Computed values

| Formula | Symmetry | Case | Method | Result |
|---|---|---|---|---|
| Mn7W2N9 | C2 | (110) surface | r2SCAN | surface energy per unit area 1.75 J/m2 |
| zirconium orthogermanate | I41/a, #88 | - | G0W0 with spin-orbit coupling | theoretical VBM–CBM gap 6.33 eV |